Computed values

* CdZnSSe (P3m1), -2.4% biaxial strain in the (0001) plane: r²SCAN lowest optical phonon at the zone centre (negative if imaginary) 24.91 cm⁻¹
* TiFe2Pb (Fm-3m): LDA bulk modulus 207 GPa